Calculated properties

a-InGaZnO₄ cooled at a rate of 270 × 10¹² K/s, O atom (bonded to 3 In and 1 Ga; 2.89 Å from the defect) at interstitial H (charge +1; as a hydroxyl; nearest metals In at 2.6 Å, In at 2.7 Å, In at 2.8 Å, Ga at 2.8 Å and Zn at 2.9 Å) / LAK on r2SCAN geometries (remark: such values missed their lab check; a learned potential made the glass; includes a lasting rearrangement of the glass) / ¹⁷O quadrupole coupling constant (C_Q) 1.87 MHz